Computed values

Ca₄SbTe₂Cl [I4/mmm]
functional: mBEEF
directionally averaged hole effective mass (harmonic mean): 0.709 m_e